[HSE06@PBE] rhombohedral Na2Li2TeSe in R3m, (11-20) surface plane, 9.4 Å film: calculated smallest direct gap = 2.980 eV